Simulation summary

Task: estimate the r²SCAN+SOC result for monoclinic PSe (C2/m).
Answer: valence spin splitting 0.00 meV, valence spin splitting coefficient α 0.00 eV Å, conduction spin splitting 0.00 meV and conduction spin splitting coefficient α 0.00 eV Å

Q: What does r2SCAN give for tetragonal Y$_5$Te (P4/mmm)?
A: The log moment slope with log volume is 0.82 and the hydrostatic bulk modulus is 46.4 GPa.

Q: What does r2SCAN give for hexagonal ThCoSn (P$\bar{6}$2m)?
A: The electrons per atom (filled shells, Sn 5s) is 1.3, the band centre from the Fermi level (filled shells, Sn 5s) is -7.98 eV, the electrons per atom (filled shells, Sn 5p) is 2.7 and the band centre from the Fermi level (filled shells, Sn 5p) is -3.10 eV.

Q: What does r²SCAN+U+rVV10 give for triclinic MoSe$_6$ICl$_6$ (P$\bar{1}$)?
A: The site moments (Mo) is 0.90 μB.

Q: What does HSE06 give for orthorhombic Fr$_2$AgBi (Cmcm)?
A: The theoretical band gap is 1.0 eV.

Q: What does r2SCAN give for triclinic Cd$_6$Si$_6$O$_{17}$(OH)$_2$ (P$\bar{1}$)?
A: The energy above hull is 1 meV/atom, the cohesive energy is 5.06 eV/atom and the density is 4.47 g/cm³.

Task: estimate the r²SCAN+U result for monoclinic CoSnF$_4$ (C2).
Answer: electron mass (along b) 0.97 m_e, electron mass (at 8° from c) 1.8 m_e and electron mass (at 8° from the normal to the bc plane) 6.2 m_e

Q: What does r²SCAN+rVV10 give for monoclinic Sr$_2$SiSe$_4$ (P2$_1$/m)?
A: The mean Bader basin volume (Sr) is 19.7 Å³, the mean Bader basin volume (Si) is 7.8 Å³ and the mean Bader basin volume (Se) is 36.3 Å³.

Task: estimate the r2SCAN result for Hf4GeSi (I422).
Answer: nearest neighbours (Ge–Si) 2.61 Å and nearest neighbours (Hf–Ge) 2.81 Å

Q: What does r²SCAN+rVV10 give for orthorhombic KEuZnTe$_3$ (Cmcm)?
A: The nearest neighbours (Zn–Te) is 2.64 Å, the nearest neighbours (Eu–Te) is 3.15 Å and the nearest neighbours (K–Te) is 3.51 Å.

Q: What does r2SCAN give for K4PbO4 (P-1)?
A: The bulk over shear modulus is 2.54, the longitudinal sound speed is 3.78 km/s, the transverse sound speed is 1.92 km/s, the mean sound speed is 2.15 km/s, the Debye temperature is 233 K and the minimum lattice thermal conductivity is 0.56 W/(m K).

Task: estimate the r2SCAN result for monoclinic Ca$_6$Pd$_3$Au (P2$_1$/m).
Answer: resistivity times mean free path along worst axis 41.8 ×10⁻¹⁶ Ω m²